Calculated properties

compound; space group; system; method; remark; result
α-cristobalite SiO₂(101) surface with 4.9 single silanol groups per nm²; -; "band of the rock of CH3 bonded to N (mixed with the antisymmetric N-C stretch of CH3 bonded to N; the 3rd highest in wavenumber of 3 such; 6 modes per cell) at the reacting site after the step Mg-O-H* + Hf(NMe2)4 → Mg-O-Hf(NMe2)3* + HNMe2 (earlier: MgCp2 binds at O-H and loses Cp as CpH, then H2O replaces the grafted group's Cp with OH, releasing CpH), 1.6 nm² cell"; GGA-PBEsol; "not checked against measurements; the product may have lower forms; rough, from few k-points"; infrared intensity per cell, sum of the two in-plane polarizations 59 km/mol
monoclinic hafnium(IV) oxide; -; Sr_Hf-Nb_Hf complex, charge -1, atom: O with 1 Nb at 1.87 Å, 1 Hf at 2.11 Å and 1 Sr at 2.47 Å, 1.9 Å from the defect; HSE06 ΔSCF on r2SCAN geometries; such values missed their lab check; "O 1s binding energy shift with respect to the corresponding site in the pristine bulk -0.07 eV; O 1s core-level binding energy shift relative to the average over O sites in the perfect crystal -0.33 eV"
reaction SiCH3* → CH3* + Si* on Mo/Si-terminated tetragonal MoSi2(110); -; -; optB88-vdW//rev-vdW-DF2; the same calculation in rev-vdW-DF2 missed its lab check; reaction barrier measured from the adsorbed reactant 1.06 eV
clean cubic TaN(100) in a distorted geometry; -; "surface Ta atom (bonded to 5 N, and to Cl and Mo of the adsorbate; 0.4 Å below the adsorbate-free surface's top heavy atom) beside intact adsorbed MoOCl4, coverage 0.65 per nm²"; PBEsol ΔSCF on r2SCAN+rVV10 geometries; "its lab check passed, but had no case like this; the thin slab distorts; the surface is metastable, as it has a lower form; partly dissociated, with a bond stretched by over 18%; the slab is probably too thin, so it may be 0.4 eV off; its calibration, in a metal, may not carry over; at best metastable, as a reacted form is lower"; E_B(Ta 4f7/2) (E_F = 0, calibrated to one experimental line) 23.95 eV
bare (111)-oriented silver surface; -; ordered monolayer of the alcohol C4H10O (R-OH → RO* + ½ H2, R = butyl), 3.97 molecules per nm², 2 per cell; rev-vdW-DF2; this kind of calculation missed its lab check; film thickness from the topmost atom of the uncoated substrate to the topmost atom of the monolayer, ignoring hydrogen 5.3 Å
RhSi; Pnma; Br trapped at a vacancy of Rh; r2SCAN+rVV10 on rescaled r2SCAN geometries; "not checked against measurements; the lowest interstitial has a host atom off its site, which may take a high barrier to reach; the small cell strains the interstitial, raising its energy"; "log10 of the vacancy concentration per host atom required to trap 50% of the Br at 100 °C -46.7; log10 of the vacancy concentration per host atom required to trap 50% of the Br at 400 °C -25.8; log10 of the vacancy concentration per host atom required to trap 50% of the Br at 800 °C -16.0"
amorphous InGaZnO_x (In/Ga/Zn molar ratio 3/1/1); -; "O atom (bonded to 3 In and 1 Zn; 3.59 Å from the defect) at an O vacancy with one H 2.9 Å away (charge -1; as H on metal; the missing O was bonded to 2 In, 1 Ga and 1 Zn; the metals nearest to the vacant site are In at 1.4 Å, Ga at 1.7 Å, In at 2.5 Å, Zn at 2.5 Å and In at 3.6 Å)"; LAK on r2SCAN geometries; "such values missed their lab check; a learned potential made the glass; metals trap two of the electrons, and in HSE06 such forms are almost never as stable as charge +1; the sign means little, as η is near 1"; electric quadrupole coupling constant C_Q of the O-17 nucleus 2.60 MHz
elementary step Ir(hfac)(CO)₂* → Ir(CF₃C(O)CC(CF₃)O)(CO)₂* + H* on NH-precovered Ir(111) (5.6 NH/nm²); -; 1.61 nm² cell, hfac: hexafluoroacetylacetonate; RPBE//rev-vdW-DF2; "the layer has a lower arrangement that the search missed; the barrier may be too high, as the path starts above the reactants' lowest state; counts from the reactant's rearranged layer; the top may be too high, as its layer is in a higher form than the reactant's; the search may have missed a lower arrangement of the layer"; "E_a,app (from the gas-phase reactant) 2.29 eV; change in transition-state energy from the clean surface, with both energies relative to the gas 1.36 eV"
indium monophosphide; F4̄3m, #216; ordered alloy with Be substituting for 1 of 8 In atoms, neutral In7BeP8 cell of symmetry F-43m, in shear on (111) along [11-2], other stresses relaxed; RPBE; "not checked against measurements; earlier instabilities weren't tested; the crystal gives way abruptly"; "ideal shear strength (ISS) taken as the first peak in true stress 4.55 GPa; engineering shear strain at peak shear stress 38.5 %"
amorphous indium gallium oxide (In:Ga = 1:2 in atomic ratio) with interstitial oxygen; -; at a site where it rests at charge 0 as a peroxide ion, with O bonded to Ga at 1.91 Å, Ga at 1.94 Å, and O bonded to Ga at 1.99 Å, Ga at 2.03 Å; HSE; "a learned potential made the glass; not checked against measurements, and a related check on crystals missed; a single hole may be bound too weakly; one site in one model; includes a lasting rearrangement of the glass"; charge-state transition level (0/-) under the CBM 0.69 eV
amorphous In-Ga-Zn oxide (In:Ga:Zn = 2:1:3); -; O atom (bonded to 1 In and 3 Zn at 1.95 to 2.24 Å), defect-free, quenched sample 7; r²SCAN; "such values missed their lab check; a learned potential made the glass"; "electric quadrupole coupling constant C_Q of the O-17 nucleus -2.00 MHz; asymmetry η_Q of the quadrupole coupling tensor 0.73"
amorphous Ga-Zn oxide (Ga:Zn = 1:2); -; "11 non-hydroxyl O atoms (those within 4 Å of the defect) at interstitial H (charge +1; as a hydroxyl; nearest metals Zn at 2.4 Å, Zn at 2.5 Å, Zn at 2.6 Å, Zn at 3.2 Å and Zn at 3.2 Å)"; r²SCAN; "not checked against measurements; a learned potential made the glass; without the cell's charged background, about 0.2 eV higher per unit of positive charge"; average initial-state O 1s BE shift vs. the same atoms in the defect-free cell 0.02 eV
ZrO₂(001) (monoclinic, hydroxylated, 7.5 bridging OH/nm²); -; "band of the bend of OH bonded to two Zr (the 2nd highest in wavenumber of 4 such; one mode per cell) at the reacting site after the step O-H* + MoO2Cl2 → O-MoO2Cl* + HCl, 1.1 nm² cell"; rev-vdW-DF2; "not checked against measurements; the product may have lower forms"; infrared intensity per cell for polarization perpendicular to the surface 0.5 km/mol
interstitial Co in amorphous TeO₂; -; charge +2, mean over cells; r2SCAN+rVV10 on r2SCAN geometries; "not checked against measurements; a learned potential made the glass"; activation barrier for moving 10 Å from the ground-state site 1.59 eV
iridium monosilicide; Pnma, #62; molybdenum diffusion by exchange with a vacancy, on Ir's site, paired with a vacancy of Ir, axes b < a < c; PBEsol on r2SCAN geometries; not checked against measurements; impurity–vacancy binding energy (positive if attractive) 0.16 eV
amorphous indium tin oxide (In:Sn = 9:1 in atomic ratio) with interstitial hydrogen; -; 153-atom sample no. 2, Fermi level at the conduction band minimum, against ½H2; HSE06 (relaxed in HSE06); "a learned potential made the glass; the activation energy is too high, to judge by measurements on In-Ga-Zn oxides"; E_f + E_m (lowest formation energy, long-range migration barrier), q = +1 -0.50 eV
*MoCl₄ + *SiI₃ → *MoCl₃ + *SiClI₃ on Si-terminated Mo₅Si₃(110); -; -; harmonic transition-state theory on RPBE//rev-vdW-DF2; "a bond is so stretched that an adsorbate may be little more than its pieces; close to its periodic image, so may depend on the cell's size; the barrier may be far too high, as the path may not begin at the reactant's lowest pose; the path may not begin at the reactant's pose; only an estimate, as no saddle converged; further bonds break past the saddle"; "log₁₀(k_1/s⁻¹), forward step, per site with θ = 1 for each adsorbed reactant, T = 200 °C -4.8; log₁₀(k_1/s⁻¹), forward step, per site with θ = 1 for each adsorbed reactant, T = 300 °C -1.5; log₁₀(k_1/s⁻¹), forward step, per site with θ = 1 for each adsorbed reactant, T = 400 °C 0.8"
fivefold site of GaF₃(011̄2); -; reaction Ga* + 3 F* + 3 CH3SH(g) → Ga vacancy + Ga(SCH3)3(g) + 3 HF(g) at a top Ga atom (originally bonded to 5 F), 2.01 nm² cell; r2SCAN+rVV10; this method missed its lab check on which materials etch; net reaction energy per atom removed 4.28 eV
monoclinic-phase (001) HfO₂ on top of a-SiO₂; -; "O atom (bonded to 4 Hf at 2.08 to 2.22 Å; 2.6 Å from the defect's centre; 2.4 Å into the monoclinic HfO2 from the interface) at an O vacancy (charge -2; 3.4 Å into the monoclinic HfO2 from the interface) in a stack"; PBEsol ΔSCF on HSE06 geometries; "atoms' shifts narrowly missed their lab check; one small model of the interface"; "O 1s core-level shift relative to the same atom in the defect-free structure -0.46 eV; O 1s core-level shift in the initial-state approximation, with respect to the same atom in the absence of the defect -0.35 eV; O 1s chemical shift due to final-state effects, relative to the same atom in the defect-free system -0.11 eV"
the reaction Ru(EtCp)(dmpd)* → Ru(EtCp)* + dmpd* on Ru(0001) precovered with 7.5 NH per nm²; -; 1.59 nm² cell, dmpd: 2,4-dimethylpentadienyl; optB88-vdW//rev-vdW-DF2; "the same calculation in rev-vdW-DF2 missed its lab check on clean surfaces' barriers; the layer has a lower arrangement that the search missed; DFT didn't follow the whole path; it binds differently on the clean surface; the clean surface's value is doubtful"; change in transition-state energy from the clean surface, with both energies relative to the gas 1.38 eV
a-InGaZnO₄ surface at a coverage of 6.9 OH/nm²; -; band of the bend of OH bonded to Ga (2 modes per cell) at the reacting site before the step O-H* + O-SiH2(NHtBu)* → (O)2SiH2* + tBuNH2 (earlier: SiH2(NHtBu)2 binds at O-H and loses NHtBu as tBuNH2), 1.2 nm² cell; r2SCAN+rVV10; "such values missed their lab check in r2SCAN+rVV10; one small patch, and a learned potential made the glass"; "position of the band's lowest-lying mode in the harmonic approximation 824 cm^-1; highest harmonic normal-mode frequency within the band 829 cm^-1"
amorphous Ga-Zn-O with Ga:Zn = 5:1; -; "O atom (bonded to 3 Ga; 2.39 Å from the defect) at interstitial H (charge +1; as a hydroxyl; nearest metals Ga at 2.4 Å, Ga at 2.5 Å, Ga at 2.9 Å, Ga at 3.0 Å and Ga at 3.0 Å)"; r²SCAN; "not checked against measurements; a learned potential made the glass; without the cell's charged background, about 0.2 eV higher per unit of positive charge; with the core hole its sign may differ"; "initial-state oxygen 1s core-electron binding energy minus its mean value in the film without defects -0.11 eV; O 1s BE shift (initial state only, same atom, defective minus pristine) 0.16 eV"
amorphous In-Zn-O with In:Zn = 1:5; -; "O atom (bonded to 2 In and 2 Zn; 3.18 Å from the defect) at an O vacancy (charge +2; the missing O was bonded to 1 In and 3 Zn; nearest metals Zn at 2.4 Å, Zn at 2.5 Å, Zn at 2.7 Å, Zn at 3.1 Å and In at 3.1 Å)"; r²SCAN; "such values missed their lab check; a learned potential made the glass; includes a lasting rearrangement of the glass"; "electric quadrupole coupling constant C_Q of the O-17 nucleus 2.21 MHz; asymmetry η_Q of the quadrupole coupling tensor 0.14"
interstitial Ga in amorphous Y₂O₃; -; mean over cells' lowest sites; PBEsol on r2SCAN geometries; "not checked against measurements; a learned potential made the glass"; charge-state transition level (+/0) referenced to the VBM 3.27 eV
α-Al2O3; R-3c; C on O's site next to C on O's site, charge 0, spin 1, about C1 symmetry, nucleus: Al with 5 O at 1.86 to 2.01 Å and 1 C at 1.98 Å, 1.98 Å from the atom with the most spin, mean of 2 alike; HSE; the isotropic part lacks core polarization; "²⁷Al isotropic hyperfine coupling constant 75.5 MHz; b(²⁷Al) = (A_∥ − A_iso)/2 5.95 MHz"
polar Pca2₁ phase of Hf₀.₇₅Zr₀.₂₅O₂ with 3.12 cat.% Sr and compensating vacancies on 1.56% of O sites; -; stress-free, one quasi-random Hf23Zr8SrO63 cell, lowest unconstrained path found for polarization reversal in 32 formula units; r²SCAN; not checked against measurements; ferroelectric switching energy barrier 55.5 meV per formula unit
the reaction SiCl3F* → SiCl2F* + Cl* on Ni/Si-terminated NiSi(010) (axes b < a < c); -; -; rev-vdW-DF2; this method missed its lab check; "reaction barrier measured from the adsorbed reactant 0.60 eV; E_a,app (from the gas-phase reactant) 0.22 eV"
RuF₃ on Al/Ru-terminated RuAl(110); -; -; rev-vdW-DF2; -; "minimum Ru-Ru bond length between adsorbate and surface 2.39 Å; d_min(Ru–Al), adsorbate Ru to surface Al 2.82 Å; d_min(F–Al), adsorbate F to surface Al 1.82 Å; maximum Ru-F bond length within the adsorbate 2.07 Å"
AlN(101̄0) surface with every topmost Al capped by one NH₂ and every topmost N by one H; -; "surface N atom (bonded to 2 H, and to W of the adsorbate; 2.7 Å above the adsorbate-free surface's top heavy atom) beside reacted WF6 (split into F5H2NW (with NH2 from the slab, on N) and F (on Al)), coverage 1.08 per nm²"; r2SCAN on r2SCAN+rVV10 geometries; other products may be lower; Q_Bader of N (ground state) -1.21 e
Ge(111) with a full monolayer of atomic H in atop positions; -; ordered monolayer of the alkene C6H12 (Ge-H* + R-CH=CH2 → Ge-CH2CH2R*, R = butyl); rev-vdW-DF2; "not checked against measurements; a small difference, which magnifies errors"; reaction energy ΔE_r per molecule inserted into the monolayer (from 3.61 to 4.81 molecules/nm², negative if downhill) -1.6 eV
ordered Mg₀.₅Zn₀.₅O; Pmc2₁, #26; Pdᵢ, an ordered alloy, in the growth that favours it most, with chemical potentials relative to the elements of 0 eV for Pd; r2SCAN with HSE06 band edges; "a lower state may be missing; the defect may not keep this charge in a larger cell; an unsure finite-size correction; not checked against measurements"; charge-state +4 formation energy (E_F at the VB maximum) 0.16 eV
gallium mononitride; -; Zn_Ga-Mn_Ga complex, in its lowest form at each charge; DD-r2SCAN; not checked against measurements; "charge-state transition level (+/0) referenced to the VBM 1.06 eV; dε(+1/0)/dP, referenced to the VBM 6 meV/GPa; pressure coefficient of the energy separation from the (+1/0) level up to the CBM 32 meV/GPa"